First-principles data

WC predicts that Ga1 Nb6 Sn1 (space group No. 200) has a DOS near EF (about ±0.2 eV) of 1.539 states/eV per atom.
SG4 gives Cd3 Pb2 Se1 Te4 (space group No. 107) a DOS near EF (about ±0.2 eV) of 0.249 states/eV per atom.
hybrid DFT (HSE06) predicts that ScPt2Zn (space group Fm-3m) has a DOS near EF (about ±0.2 eV) of 0.387 states/eV per atom and an average electron speed at the Fermi level of 8.955 10⁵ m/s.
DFT-PBEsol predicts that Ba2 Cu3 Ga4 Pd1 (space group No. 115) has a DOS near EF (about ±0.2 eV) of 0.566 states/eV per atom, a Hill-averaged shear modulus GH of 14.59 GPa, a Hill-averaged Young's modulus of 40.51 GPa, an elastic stiffness coefficient c11 of 109.6 GPa, an elastic stiffness coefficient c12 of 27.95 GPa and an elastic stiffness coefficient c13 of 49.32 GPa.
DFT (r2SCAN) predicts that ordered ScAs0.5Sb0.5 (space group No. 166) (+1.5% biaxial strain in the (10-10) plane, other dimensions held) has a DOS near EF (about ±0.2 eV) of 0.152 states/eV per atom, an average electron speed at the Fermi level of 6.378 10⁵ m/s, a ΔE vs. the undeformed cell of 5.616 meV/atom and a mean in-plane stress σ∥ (positive = tensile) of 2.667 GPa.
mBEEF gives α-UB2C a DOS near EF (about ±0.2 eV) of 1.073 states/eV per atom.
WC gives TiNi4Al5 (space group P4/mmm) a DOS near EF (about ±0.2 eV) of 0.501 states/eV per atom.
r2SCAN+D4 predicts that 1T-SiTe2 (-1.2% uniaxial strain along [1-100]) has a DOS near EF (about ±0.2 eV) of 0.387 states/eV per atom, an average electron speed at the Fermi level of 5.251 10⁵ m/s, a ΔE vs. the undeformed cell of 0.582 meV/atom and a uniaxial stress σ (positive in tension) of -0.591 GPa.
DFT (r2SCAN) predicts that Au4 La1 Zn3 (space group No. 123) has a DOS near EF (about ±0.2 eV) of 0.448 states/eV per atom.
MS2 predicts that Al1 Hf1 Mg2 (space group No. 123) has a DOS near EF (about ±0.2 eV) of 0.420 states/eV per atom and an average electron speed at the Fermi level of 5.478 10⁵ m/s.
DFT (r2SCAN) predicts that Cu1 Fe2 Zr3 (space group No. 65) (-1% biaxial strain in the (001) plane) has a DOS near EF (about ±0.2 eV) of 0.589 states/eV per atom, a ΔE vs. the undeformed cell of 3.020 meV/atom and a mean in-plane stress σ∥ (positive = tensile) of -2.856 GPa.
DFT (r2SCAN) predicts that ordered Zr0.8Ti0.2Mg (space group No. 123) (+1% biaxial strain in the (001) plane) has a DOS near EF (about ±0.2 eV) of 0.612 states/eV per atom, a ΔE vs. the undeformed cell of 0.816 meV/atom and a mean in-plane stress σ∥ (positive = tensile) of 0.613 GPa.
SOGGA gives Al1 Cr2 V3 (space group No. 123) a DOS near EF (about ±0.2 eV) of 0.788 states/eV per atom.
DFT (r2SCAN) gives Rh1 Sn5 U1 (space group No. 123) a DOS near EF (about ±0.2 eV) of 0.822 states/eV per atom, a spin polarization near EF of 30.85 % and a largest local magnetic moment (spin contribution) of 2.548 Bohr magnetons.
vdW-DF-cx predicts that Pd2Se3 (space group R-3m) has a DOS near EF (about ±0.2 eV) of 0.547 states/eV per atom.
r2SCAN+D3(BJ)-ATM gives Al5 Pd1 Y1 (space group No. 123) (-0.5% uniaxial strain along [100]) a DOS near EF (about ±0.2 eV) of 0.284 states/eV per atom, a ΔE vs. the undeformed cell of 0.270 meV/atom and a uniaxial stress σ (positive in tension) of -0.984 GPa.
WC predicts that C2 W1 (space group No. 166) has a DOS near EF (about ±0.2 eV) of 0.276 states/eV per atom and an average electron speed at the Fermi level of 9.143 10⁵ m/s.
PBEsol+SOC gives Ag2 Ge1 Si1 Sr1 (space group No. 107) a DOS near EF (about ±0.2 eV) of 0.297 states/eV per atom.
DFT (r2SCAN) gives Co6 Cu1 Ta1 (space group No. 123) (+3% uniaxial strain along [001], other dimensions held) a DOS near EF (about ±0.2 eV) of 0.663 states/eV per atom, a spin polarization near EF of -79.53 % and a largest local magnetic moment (spin contribution) of 1.796 Bohr magnetons.
DFT-PBEsol predicts that Sb3 Sn1 (space group No. 166) has a DOS near EF (about ±0.2 eV) of 0.381 states/eV per atom.
BEEF-vdW gives Ir1 Si1 (space group No. 14) (+1.2% biaxial strain in the (001) plane) a DOS near EF (about ±0.2 eV) of 0.098 states/eV per atom, a ΔE vs. the undeformed cell of 4.307 meV/atom and a mean in-plane stress σ∥ (positive = tensile) of 4.091 GPa.
DFT (LDA) gives Co1 Cu3 Ni4 (space group No. 65) (on the lattice of CoNi4Ag3) a DOS near EF (about ±0.2 eV) of 1.261 states/eV per atom, a spin polarization near EF of -70.17 % and a largest local magnetic moment (spin contribution) of 1.889 Bohr magnetons.
MVS gives Cr4 Ta3 (space group No. 139) a DOS near EF (about ±0.2 eV) of 0.856 states/eV per atom.
r2SCAN+SOC predicts that Mo5 W2 (space group No. 139) has a DOS near EF (about ±0.2 eV) of 0.518 states/eV per atom.